## monoclinic As₃Be₂PSi₂ [C2, no. 5]
r2SCAN meta-GGA results
calculated bandgap energy: 1.26 eV

## calcite-type vanadium borate [R3̄c, no. 167]
r2SCAN+U results
bulk elastic modulus: 204 GPa

## Al2IrO6 [Pnnm], (010) surface
r2SCAN meta-GGA results
γ_surf: 1.00 J m-2

## tetragonal BiHf₂ [I4/mmm, no. 139]
r2SCAN+D4 results
formation energy per atom: -0.14 eV per atom

## La2InGa2 [Cmmm]
r2SCAN meta-GGA results
bulk elastic modulus: 55 GPa

## trigonal CaMnSe₂ [P3m1, no. 156]
r2SCAN meta-GGA results
bulk elastic modulus: 46 GPa

## tetragonal CoFePt₂ [P4/mmm, no. 123]
r2SCAN meta-GGA results
max. atomic moment: 3.28 μ_B
magnetization: 1.28 T
spin polarization ratio at the Fermi energy (absolute value): 56 %

## C54 titanium disilicide, (101) surface plane
r2SCAN meta-GGA results
γ_surf: 2.01 J m-2

## tetragonal AlCd₂CuTe₄ [I4̄2m, no. 121]
HSE06 hybrid DFT results
calculated bandgap energy: 1.84 eV

## trigonal AlGeO₃ [P3̄1m, no. 162]
AFQMC on the volume (with the RPA's size correction) results
B_AFQMC: 154.8 GPa
AFQMC atomic volume: 11.67 Å3/atom
auxiliary-field quantum Monte Carlo correction to the volume: 0.2 %

## CaFe4Al8 [I4/mmm], (101) surface
r2SCAN meta-GGA results
γ_surf: 1.70 J m-2

## monoclinic AsS₂ [P2₁, no. 4]
AMSET (on r2SCAN's bands) results
μ_e in the photovoltaic cell: 40.1 cm²/Vs
μ_p in the cell: 26.3 cm²/Vs

## rhombohedral Fe₅Ni₂ [R3̄m, no. 166]
r2SCAN meta-GGA results
bulk elastic modulus: 181 GPa

## orthorhombic FeMnO₅Y [Pbam, no. 55]
r2SCAN+U results
formation energy per atom: -2.55 eV per atom

## monoclinic CoNi₄Ra₂Si₄ [C2/m, no. 12]
r2SCAN meta-GGA results
remark: the magnetic order is undecided
magnetization M: 0.05 μ_B/atom

## orthorhombic MgMo₂O₅ [Cmcm, no. 63]
r2SCAN meta-GGA results
max. atomic moment: 0.91 μ_B
magnetization: 0.00 T
E(lowest non-FM order) − E(FM): -33 meV per magnetic atom